Task: estimate the MACE-MPA-0 (machine-learned potential) result for AlNbO4 (space group Pnc2) (-0.75% biaxial strain in the (100) plane) (remark: without LO-TO splitting).
Answer: highest phonon wavenumber at q = 0 (without LO–TO splitting) 842 cm-1

Q: What does DFT (PBE) give for filled skutterudite EuOs4Sb12 (+3% uniaxial strain along [111], other dimensions held)?
A: The magnetic moment per atom is 0.36 Bohr magnetons per atom.
In the lab, unstrained EuOs4Sb12 (filled skutterudite, Im-3) shows a saturation moment per atom of 0.353 μB (single crystal, printed per Eu).

Q: What does PBE+D3(BJ) give for PtHfS$_4$ (space group P2/m, #10) (-1.2% biaxial strain in the (100) plane)?
A: The E$_{strain}$ is 2.803 meV/atom and the ⟨σ$_∥$⟩ (tension positive) is -1.842 GPa.

Task: estimate the PBE+D3(BJ) result for HfSSe (space group P3m1, #156) (-3% biaxial strain in the (0001) plane).
Answer: strain component in the direction normal to (0001) 1.064 %

Q: What does r2SCAN meta-GGA give for Pb2Ge3Si7 (space group Cm)?
A: The mean Pb-site bond distance (CN = 4) is 2.777 Å.

Q: What does DFT-LDA give for Co$_{12}$NbTi$_3$ (space group Cmmm, #65) (remark: doubtful: it includes the strain energy of another functional's geometry)?
A: The enthalpy of formation is -0.34 eV per atom.

Task: estimate the PBE+D3(BJ) result for MoAsF (space group R3m, #160) (+1.5% uniaxial strain along [1-100]).
Answer: volume per atom 16.1 Å³/atom

Q: What does HSE06@PBE give for MgCdS$_2$ (space group R3m, #160)?
A: The computed minimum direct band gap is 2.764 eV.

Task: estimate the PBE+D3 result for an isolated sheet of gallium selenide.
Answer: EA 3.95 eV

Q: What does DFT-LDA give for barium selenide (space group Fm$\bar{3}$m, #225) (on the lattice of BaS)?
A: The nearest-neighbor distance averaged over all atoms is 3.153 Å and the mean Se-site bond distance (CN = 6) is 3.153 Å.

Task: estimate the DFT (PBE) result for ScYGaN3 (space group C2/c).
Answer: calculated density 5.566 g cm⁻³, nearest-neighbor distance averaged over all atoms 2.194 Å, a 5.676 Å, b lattice parameter 9.684 Å, c-axis lattice parameter 5.711 Å and lattice parameter β (conventional cell) 111.0 deg

Task: estimate the PBE+D3(BJ) result for PtHfS$_2$Se$_2$ (space group Pm, #6) (+6.75% shear strain between [010] and [100]).
Answer: directionally averaged hole effective mass (harmonic mean) 0.548 m_e, E$_{strain}$ 4.384 meV/atom and shearing stress 0.969 GPa